Compound & Symmetry & System & Method & Remark & Result \\
\hline
Mg3Au2Ag2 & R-3m & (11-20) surface, 9.2 Å film & HSE06 & doubtful & DOS near E$_{F}$ (about ±0.2 eV) 0.267 states/eV per atom \\
CrCuInS$_{4}$ & Imma, No. 74 & - & PBEsol & - & DOS near E$_{F}$ (about ±0.4 eV) 0.560 states/eV per atom; spin polarisation in the vicinity of the Fermi level 52.19 %; largest local spin magnetic moment μ$_{spin}$ 2.450 μB \\
Pt$_{4}$S$_{3}$Se$_{5}$ & - & $\mathrm{In_{Pt}}$ center (site 3 of 4) in a sheet, 1/12 substitution & HSE06 & - & calculated largest eigenvalue gap in the neighborhood of the Fermi level 1.827 eV; calculated occupied-unoccupied gap 0.000 eV \\
ScZr8 & I4/mmm & (001) surface, 8.8 Å film & HSE06 & doubtful: it includes the strain energy of another functional's geometry & surface formation energy 1.43 J/m^2 \\
LaAuZn2In & I-4m2 & (100) surface, 6.5 Å film & SevenNet-l3i5 (machine-learned potential) & - & surface formation energy 0.64 J/m^2 \\
TaNb2WC4 & R3m & (11-20) surface, 4.7 Å film & PBEsol & - & work function Φ 4.33 eV \\
caesium ozonide(100) slab & P2$_{1}$/c, No. 14 & film thickness 11.6 Å & SOGGA & - & ionization energy 3.60 eV \\
CaLaS2 & - & (110) film, about 12 Å thick ({100} on the underlying cubic axes), with Mg for the outermost Ca & HSEsol & - & calculated bandgap 0.00 eV \\
B$_{4}$Ir$_{3}$Rh$_{3}$Sc$_{2}$ & P2/m, No. 10 & $\mathrm{Ru_{Ir}}$ center (site 1 of 2), 1/6 substitution & PBEsol & - & ΔE$_{sub}$ 0.09 eV \\
B$_{8}$Co$_{2}$MnNi$_{4}$Pt & Cm, No. 8 & - & LDA & - & DOS near E$_{F}$ (about ±0.4 eV) 0.420 states/eV per atom \\
I$_{2}$Se$_{2}$Zr & C2/m, No. 12 & - & rVV10 & without LO-TO splitting & ω$_{max}$(Γ) 292 cm-1 \\
Ba$_{2}$NaO$_{6}$Ru & - & (110) slab, roughly 12 Å in thickness, outermost O sites occupied by S & PBEsol & - & work function Φ 4.82 eV \\
Ge$_{2}$SeTe & R3m, No. 160 & - & rev-vdW-DF2 & - & calculated minimum vertical band gap 1.032 eV \\
Al7PAs6 & R3m & neutral As vacancy (site 6 of 6), 42-atom cell & HSE03 & - & calculated occupied-unoccupied gap 0.000 eV; total magnetization of the cell 1 μB; largest local spin magnetic moment μ$_{spin}$ 0.072 μB \\
GeNi$_{5}$S$_{2}$ & I4/mmm, No. 139 & $\mathrm{Br_{S}}$ center, 1/8 substitution & r²SCAN & - & spin polarisation in the vicinity of the Fermi level -1.86 %; largest local spin magnetic moment μ$_{spin}$ 0.392 μB \\
Al$_{4}$S$_{5}$Te & Imm2, No. 44 & - & PBEsol & - & calculated bandgap 2.48 eV \\
caesium tetrachloroferrate(III) & Pnma, No. 62 & $\mathrm{Li_{i}}$[0] center, 24-site supercell, all Δμ = 0 relative to the elemental phases & WC & doubtful: it includes the strain energy of another functional's geometry & defect formation enthalpy ΔH$_{f}$ -2.28 eV \\
CrO$_{4}$Sn & I$\bar{4}$m2, No. 119 & - & r2SCAN+rVV10 & - & magnetic moment 0.33 μ_B/atom \\
Al$_{3}$B$_{2}$Ga$_{3}$P$_{8}$ & R3m, No. 160 & $\mathrm{Si_{Ga}}$ center (site 2 of 3), dopant: Si, 16.7% & TM & doubtful & total magnetization of the cell 0.227 μB; largest local spin magnetic moment μ$_{spin}$ 0.012 μB \\
PbTe$_{2}$Zn & - & freestanding sheet & HSE06 & - & EA 3.93 eV \\
Sn2Si3C2Ge3 & C2 & neutral Si vacancy (site 1 of 2), 30-atom cell & PBEsol & - & DOS near E$_{F}$ (about ±0.4 eV) 0.254 states/eV per atom \\
Ge$_{2}$Nb$_{3}$(100) slab & P4/mbm, No. 127 & film thickness 13.6 Å & HSE03 & doubtful: it includes the strain energy of another functional's geometry & surface formation energy 2.28 J/m^2 \\
TeTi$_{3}$ & Pm$\bar{3}$m, No. 221 & - & PBEsol & - & V/N 17.0 A^3/atom \\
Co$_{4}$NiV & C2/m, No. 12 & - & r²SCAN & doubtful & calculated bandgap 0.00 eV \\
MnPt$_{2}$Zr(100) slab & I4/mmm, No. 139 & film thickness 8.0 Å & LDA & - & DOS near E$_{F}$ (about ±0.2 eV) 0.987 states/eV per atom; spin polarisation in the vicinity of the Fermi level -30.57 %; largest local spin magnetic moment μ$_{spin}$ 4.258 μB \\
AuPd$_{5}$(010) slab & C2/m, No. 12 & film thickness 12.4 Å & HSE06 & - & work function Φ 4.69 eV \\
AlIn$_{3}$Se$_{6}$ & Cm, No. 8 & - & HSE06+D3(BJ) & - & calculated largest eigenvalue gap in the neighborhood of the Fermi level 1.044 eV; calculated occupied-unoccupied gap 1.044 eV \\
iodine(I) chloride & Cmcm, No. 63 & $\mathrm{Te_{I}}$ center, 1/16 substitution & LDA & doubtful & calculated largest eigenvalue gap in the neighborhood of the Fermi level 0.632 eV \\
MgAgCu2 & I-4m2 & (100) surface, 3.8 Å film & HSE06 & - & DOS near E$_{F}$ (about ±0.2 eV) 0.338 states/eV per atom \\
S$_{6}$SeSn$_{4}$Te & Cm, No. 8 & $\mathrm{In_{Sn}}$ center (next to 5 S and 1 Te), 1/8 substitution & PBEsol+D3(BJ) & doubtful: it includes the strain energy of another functional's geometry & ΔE$_{sub}$ 0.43 eV \\
AuCu3-type Pb$_{3}$U & - & $\mathrm{Pb_{U}}$[0] center, supercell of 32 atoms, under uranium-rich conditions & PBEsol & not the ground state & defect formation enthalpy ΔH$_{f}$ -0.18 eV \\
Cd$_{3}$S$_{2}$Te(010) slab & Fdd2, No. 43 & film thickness 6.4 Å & HSE06 & - & surface formation energy 0.31 J/m^2 \\